crystal, space group, functional, result
Fe2Co2Ge, R-3m, r2SCAN, formation energy -0.1 eV/atom
Ba₄O₃(0001) slab, R-3m, r2SCAN, r²SCAN adsorption energy E_ads of molecularly adsorbed NH₃ -0.81 eV